Calculated properties

Task: estimate the WC result for trigonal Fe2LaBa3O9 in P-3m1.
Answer: density of states within about 0.4 eV of the Fermi level 0.342 states/eV per atom, spin polarisation near the Fermi level -25.68 % and largest spin moment on one atom 2.393 μB

Task: estimate the r²SCAN+rVV10 result for I substituting for Se in BeZnSe2 in P-4m2 (1 in 16).
Answer: substitution energy 2.82 eV

Task: estimate the HSE06 result for monoclinic SnCd4Ge3As8 in C2 (remark: doubtful: it includes the strain energy of another functional's geometry).
Answer: energy of mixing from CdSnAs2 and CdGeAs2 in the I-42d structure 5.130 meV/atom

Q: What does r²SCAN+rVV10 give for the (001) surface of NiAu2Sn4 in C2/m (11.5 Å film)?
A: The work function is 4.61 eV.

Q: What does SG4 give for orthorhombic SnBaO3 in Imma?
A: The calculated widest gap near the Fermi level is 0.992 eV and the calculated gap between filled and empty levels is 0.992 eV.
In experiments on SnBaO3 (perovskite, Pm-3m), the band gap is 3.0 eV (approximate).

Task: estimate the vdW-DF3-opt2 result for a freestanding sheet of rhombohedral Sb2S2Te in R3m (1 layer) (remark: doubtful).
Answer: ionization potential 5.22 eV

Task: estimate the rVV10 result for Mo_i (q = 0) in hexagonal VMo2WTe8 in P-6m2 (36-atom cell) (remark: doubtful).
Answer: net spin moment of the cell 0.114 μB and largest spin moment on one atom 0.031 μB

Task: estimate the r2SCAN result for a (110)-oriented surface of monoclinic Sn5SSe4 in C2/m (7.9 Å film).
Answer: ionization potential 4.58 eV

Q: What does r2SCAN give for V_F (q = 0) (1-fold site) in hexagonal Tl2ThF6 in P-62m (27-atom cell)?
A: The calculated widest gap near the Fermi level is 3.381 eV and the calculated gap between filled and empty levels is 0.024 eV.

Task: estimate the r²SCAN+D3(BJ) result for orthorhombic Ta2Hf2TeSe in Imma.
Answer: volume 21.8 Å³ per atom

Q: What does r2SCAN give for a (10-11)-oriented surface of rhombohedral Cu3Ni2Co2 in R-3m (8.5 Å film)?
A: The calculated band gap is 0.00 eV.

Q: What does HSE06 give for a (110)-oriented surface of cubic AlPdPtMg in F-43m (17.4 Å film)?
A: The calculated band gap is 0.00 eV.

Q: What does MS-B86bl give for Ta_W (q = 0) in rhombohedral WNbTa2C3 in R3m (28-atom cell, from the pure elements) (remark: doubtful: it includes the strain energy of another functional's geometry)?
A: The defect formation energy is -1.09 eV.

Q: What does MACE-MPA-0 (machine-learned potential) give for orthorhombic PdCu2BaO4 in Ama2?
A: The energy of formation is -1.06 eV per atom.

Q: What does PET-MAD-S 1.6 (machine-learned potential) give for Cs2NaScH6 in Fm-3m?
A: The volume is 18.0 Å³ per atom.

Q: What does BEEF-vdW give for a (10-10)-oriented surface of hexagonal InAuZr in P-62m (6.2 Å film)?
A: The work function is 4.11 eV.

Q: What does r2SCAN give for a (010)-oriented surface of orthorhombic RhTaP in Pnma (7.5 Å film)?
A: The work function is 4.56 eV.

Task: estimate the HSE06 result for Si_In in monoclinic Al2In2AsSb3 in C2 (1 in 8).
Answer: calculated widest gap near the Fermi level 0.711 eV and calculated gap between filled and empty levels 0.000 eV

Task: estimate the PBEsol result for a (110)-oriented surface of tetragonal Pd3RhSc4 in P4/mmm (9.1 Å film).
Answer: density of states within about 0.2 eV of the Fermi level 0.596 states/eV per atom

Task: estimate the r2SCAN result for a (110)-oriented surface of tetragonal Zn4Pt5Fe in P4/mmm (6.0 Å film).
Answer: surface energy 1.83 J/m²

Task: estimate the PBEsol result for a (010)-oriented surface of monoclinic AlCoLa in C2/m (4.4 Å film).
Answer: calculated band gap 0.00 eV

Task: estimate the HSE06 result for Ti_i (q = 0) in monoclinic TiLu2O5 in P21/m (32-atom cell).
Answer: calculated widest gap near the Fermi level 2.331 eV and calculated gap between filled and empty levels 0.000 eV

Task: estimate the SCAN+rVV10 result for a (001)-oriented surface of tetragonal Sn6InNi4 in I-42m (14.1 Å film).
Answer: work function 4.64 eV

Task: estimate the HSE06 result for a (100)-oriented surface of tetragonal Ga2Au2Ba in I4/mmm (9.1 Å film).
Answer: density of states within about 0.2 eV of the Fermi level 0.576 states/eV per atom

Q: What does HSE06 give for Pd3In7 in Im-3m?
A: The density of states within about 0.4 eV of the Fermi level is 0.211 states/eV per atom.

Q: What does r²SCAN+rVV10 give for orthorhombic Al3Zn3Ta2 in Pmmm?
A: The density of states within about 0.4 eV of the Fermi level is 0.293 states/eV per atom.

Q: What does r2SCAN give for Mn_Mg in tetragonal Al3Ag4MgCa2 in P-4m2 (1 in 4)?
A: The density of states within about 0.4 eV of the Fermi level is 0.485 states/eV per atom, the spin polarisation near the Fermi level is -1.89 %, the net spin moment of the cell is 4.097 μB and the largest spin moment on one atom is 4.305 μB.

Q: What does optB88-vdW give for Ir_Sn in pyrite-type SnO2 in Pa-3 (1 in 8)?
A: The net spin moment of the cell is 1.031 μB and the largest spin moment on one atom is 0.580 μB.

Task: estimate the PBEsol result for a (100)-oriented surface of tetragonal CuAg2Mg in I-4m2 (5.9 Å film).
Answer: work function 4.13 eV

Q: What does HSE06 give for Cu_W in D019 Ir3W (1 in 6)?
A: The density of states within about 0.4 eV of the Fermi level is 0.346 states/eV per atom.

Task: estimate the MACE-MPA-0 (machine-learned potential) result for tetragonal Au2MnMg in P4/mmm (remark: without LO-TO splitting).
Answer: top optical phonon 230 cm⁻¹

Task: estimate the r²SCAN+SOC result for a (100)-oriented surface of orthorhombic Rh3W in Pmmn (10.8 Å film) (remark: doubtful: it includes the strain energy of another functional's geometry).
Answer: surface energy 2.64 J/m²